Computed values

RPA@r2SCAN gives B3PN2 (space group Cmcm) a formation energy per atom of -0.61 eV/atom.
r2SCAN meta-GGA gives Ca3Mg3In2Ga (space group P-62m, No. 189) (remark: doubtful) a density of states within about 0.2 eV of the Fermi energy of 0.488 states/eV per atom.
MACE-MPA-0 (machine-learned potential) predicts that the Co2ZnSn4 (10-11) surface (space group R-3m, No. 166) (film 10.8 angstroms in thickness) has a specific surface energy of 0.83 J m-2.
BEEF-vdW gives a gallium-on-zinc substitution in ordered Hg0.5Zn0.5Se (space group I-42d, No. 122) (substitution level 1/8) (remark: doubtful: it includes the strain energy of another functional's geometry) a ΔE_sub of 0.48 eV.